Within r²SCAN, monoclinic Eu2Mg3H10 (C2/m, No. 12) is found to have a b-axis electron effective mass of 0.52 mₑ, an electron effective mass at 10° from the normal to the bc plane of 0.67 mₑ and an electron effective mass m_e* at 10° from c of 1.1 mₑ.
tetragonal La3Ru8P8 (P4/mmm, No. 123) was studied in r²SCAN, where its La 5d projected DOS at the Fermi level (states/eV per La atom) equals 0.49, its La 4f projected DOS at the Fermi level (states/eV per La atom) equals 0.095, its Ru 4d projected DOS at the Fermi level (states/eV per Ru atom) equals 0.39 and its P 3p projected DOS at the Fermi level (states/eV per P atom) equals 0.20.
Within r2SCAN+U+rVV10, tetragonal Ca2NiO3Br (P4/nmm, No. 129) is found to have a Ca 3d projected DOS at the Fermi level (states/eV per Ca atom) of 0.013, a Ni 3d projected DOS at the Fermi level (states/eV per Ni atom) of 0.26, an O 2p projected DOS at the Fermi level (states/eV per O atom) of 0.24 and a Br 4p projected DOS at the Fermi level (states/eV per Br atom) of 0.030.
Within r²SCAN, hexagonal Rb3Ta3O6(BO3)2 (P-62m, No. 189) is found to have a shortest B–O distance of 1.37 Å, a shortest Ta–O distance of 1.94 Å and a shortest Rb–O distance of 2.83 Å.